Simulation summary

a free-standing (001) film of 6 cation layers cut from polar orthorhombic (Pca21) ZrO2, polar axis c, with 1 × (O replaced by N on the positive face and O replaced by F on the negative face) per 27 Å² cell | PBEsol on r²SCAN+rVV10 geometries (remark: not checked against measurements; rough, as the bare film leaves this phase) | energy change from the bare film (per pair of charges put on the faces, taking up HF and NH3 and giving off H2O, negative if favorable): 2.093 eV
substrate-free Hf0.5Zr0.5O2 film 3 cation layers thick, cut parallel to the (101) plane of the tetragonal P42/nmc crystal, Miller indices referred to a 3.6 × 3.6 × 5.2 Å cell, alternating Hf and Zr planes, 4 O each replaced by 2 F per surface per 45 Å² cell | LDA on r²SCAN+rVV10 geometries (remark: not checked against measurements; the bare film is only metastable; it may have no barrier to the lower form; only metastable) | total-energy change per oxygen atom of the bare film replaced by 2 F, with uptake of HF and release of H2O (exothermic if negative): -1.612 eV
substrate-free HfO2 film 5 cation layers thick, cut parallel to the (101) plane of the tetragonal P42/nmc crystal, indexed with a = 3.6 Å, b = 3.6 Å, c = 5.2 Å, coverage of 3 H2O per 45 Å² on each surface | LDA on r²SCAN+rVV10 geometries (remark: the same calculation in r2SCAN+rVV10 missed its lab check; the bare film is only metastable; it may have no barrier to the lower form; only metastable) | [E(slab + n H2O) − E(bare slab) − n E(H2O)]/n: -1.578 eV